Calculated properties

Q: What does r2SCAN+rVV10 give for NaYSnTe3 [C2/m]?
A: The B0 is 39 GPa.

Task: estimate the DFT (r2SCAN) result for Na2B3C3 [P63/mcm].
Answer: B0 123 GPa